Computed values

formula & space group & system & method & result \\
\hline
Na$_{3}$Mo$_{3}$Sb$_{2}$As & P2$_{1}$/m & spin-restricted & r2SCAN+rVV10 & volumetric mass density 5.54 g/cm³; crystal binding energy relative to isolated atoms 3.65 eV/atom; N(E$_{F}$) 0.209 per eV per atom \\
Pt$_{13}$Te$_{23}$ & P31m & - & r2SCAN+rVV10 & volumetric mass density 10.40 g/cm³; E$_{hull}$ (compound itself excluded from the hull) 29 meV/atom; crystal binding energy relative to isolated atoms 4.20 eV/atom; N(E$_{F}$) 0.28 per eV per atom \\
BaSc$_{3}$S$_{4}$ & R$\bar{3}$m & - & r²SCAN & volumetric mass density 4.06 g/cm³; crystal binding energy relative to isolated atoms 5.36 eV/atom; N(E$_{F}$) 0.513 per eV per atom \\
Ta6Ru6SiTe23 & Cm & - & r²SCAN & volumetric mass density 7.75 g/cm³; E$_{hull}$ (compound itself excluded from the hull) 30 meV/atom; crystal binding energy relative to isolated atoms 4.35 eV/atom; N(E$_{F}$) 0.25 per eV per atom \\